PBE0-D3(BJ)//ωB97X-D3(BJ) run on gas-phase dissociative electron attachment e⁻ + W(CO)5(CNMe) → W(CO)5⁻ + CNMe, CNMe: methyl isocyanide (remark: not checked against measurements) finished: thermochemical threshold at 0 K = 0.01 eV
B2GP-PLYP-D3(BJ)//ωB97X-D3(BJ) run on gas-phase dissociative electron attachment e⁻ + Ti(NMe2)2(OH) → Ti(NMe2)2⁻ + OH (remark: not checked against measurements; spin-contaminated) finished: thermochemical threshold at 0 K = 5.14 eV
PBE0-D3(BJ)//ωB97X-D3(BJ) run on dipolar dissociation (DD) channel e⁻ + SnF3Br → F⁻ + [SnF2Br]⁺ + e⁻ (gas phase) (remark: not checked against measurements) finished: thermochemical threshold at 0 K = 10.47 eV
PBE0-D3(BJ)//ωB97X-D3(BJ) run on gas-phase dissociative electron attachment e⁻ + Al(acac)2 → Al(acac) + acac⁻, acac: acetylacetonato (remark: not checked against measurements) finished: thermochemical threshold at 0 K = 2.09 eV
PBE0-D3(BJ)//ωB97X-D3(BJ) run on gas-phase electron-impact dissociative ionization e + OsOF → OsF⁺ + O + 2e (remark: not checked against measurements) finished: thermochemical threshold at 0 K = 14.66 eV
PBE0-D3(BJ)//ωB97X-D3(BJ) run on gas-phase dissociative electron attachment e⁻ + VO(OMe) → V(OMe)⁻ + O (remark: not checked against measurements) finished: thermochemical threshold at 0 K = 5.64 eV
PBE0-D3(BJ)//ωB97X-D3(BJ) run on gas-phase ion-pair formation e⁻ + Ta(OEt)2 → Ta(OEt)⁺ + OEt⁻ + e⁻ (remark: not checked against measurements; a ground state's spin is unsure) finished: thermochemical threshold at 0 K = 10.00 eV
ωB97M-V//ωB97X-D3(BJ) run on gas-phase dissociative electron attachment e⁻ + InBr3(NCMe) → InBr3⁻ + MeCN, NCMe: acetonitrile (remark: not checked against measurements) finished: thermochemical threshold at 0 K = -1.57 eV